First-principles data

At the DFT (r2SCAN) level, SrMnPu2N4 (space group Cmcm) shows a magnitude of the Mn spin magnetic moment with spin-orbit coupling of 3.06 Bohr magnetons and a magnitude of the Pu spin magnetic moment with spin-orbit coupling of 3.51 Bohr magnetons.

According to DFT (r2SCAN), TaCo6Ga5 (space group Cmmm) has a magnitude of the Co spin magnetic moment with spin-orbit coupling of 0.96 Bohr magnetons.